1. trigonal Sc₃Ir₂Co in P3̄m1, Zr at the Sc position (Zr_Sc) (next to 1 Co and 7 Ir), doped with 5.56% zirconium: HSEsol D(E) averaged from about 0.4 eV below to about 0.4 eV above EF 0.266 states/eV per atom, largest atomic spin magnetic moment 1.612 Bohr magnetons
2. wolframite-type InVO4 in P2/c, (001) surface, 4.9 Å film: DFT (r2SCAN) surface energy γ 0.80 J/m^2